V6Si5 (Ibam) by DFT-PBEsol → calculated density 5.30 g cm⁻³, energy relative to competing phases 17 meV/atom, density of states at the Fermi energy 0.76 per eV per atom [experiment: V6Si5 (Ti6Ge5 type, Immm): density = 5.09 g/cm³]
Ti5VRh6 (Immm), (0 0 1) face by DFT-r2SCAN → γ_surf 2.28 J/m²
Na3MoN3 (Cc) by r2SCAN+rVV10 → magnetic moment per atom 0.00 μB per atom
AlB2-type NbB2 (P6/mmm) by DFT (LDA) → magnetic moment per atom 0.00 μB per atom
SrAu2O4 (I41/a) by DFT-HSE06 → calculated smallest direct gap 3.27 eV, calculated fundamental gap including spin–orbit effects 3.13 eV
Sr3FeRhO6 (R-3c) by DFT-HSE06 → calculated smallest direct gap 2.69 eV, calculated fundamental gap including spin–orbit effects 2.64 eV
Cu2CdGeS4 (Pc) by r2SCAN+rVV10 → K_0 79 GPa
Sb2SiTe4 (R-3m), H_i center by the study of a defect (r2SCAN+rVV10, against HSE06's band edges) → E_f(defect) at E_F = (E_V + E_C)/2 for the most favorable chemical potentials 1.22 eV